DFT results

* orthorhombic CaYAgTe3 (Cmcm, orthorhombic): r²SCAN average electron effective mass 0.72 m0